reactant complex (RC) for the ligand-exchange reaction HfH$_2$(CH$_3$O)$_2$ + BH$_3$ → HfH$_3$(CH$_3$O) + BH$_2$OCH$_3$ in the gas phase, singlet spin state | r²SCAN-D4//ωB97X-D3(BJ) (remark: not checked against measurements) | enthalpy relative to the separated reactants at 298 K -235.8 kJ/mol
intermediate of the gas-phase ligand exchange Hf(N(CH3)2)3Cp + BH3 → HfH(N(CH3)2)2Cp + BH2N(CH3)2, singlet spin state, old bonds retained alongside the new | PBE0-D3(BJ)//ωB97X-D3(BJ) (remark: not checked against measurements) | enthalpy relative to the separated reactants at 298 K -200.8 kJ/mol
reactant complex of the gas-phase reaction Hf(CH3O)(MeCp)2(CH3) + HOSiH2OSiH2OH → Hf(OSiH2OSiH2OH)(CH3O)(MeCp)(CH3) + MeCpH, singlet; path: direct proton transfer from the second OH; second reactant: a molecular model of a pair of neighbouring silanols; surface modeled: silica; MeCpH: 1-methylcyclopentadiene | r²SCAN-D4//ωB97X-D3(BJ) (remark: not checked against measurements) | enthalpy relative to the separated reactants at 298 K -57.6 kJ/mol
intermediate of the gas-phase ligand exchange Cu(P(CH3)3)Cp + Al(CH3)3 → Cu(P(CH3)3)(CH3) + Al(CH3)2Cp, singlet spin state, old bonds retained alongside the new | ωB97M-V//ωB97X-D3(BJ) (remark: not checked against measurements) | enthalpy relative to the separated reactants at 298 K -52.7 kJ/mol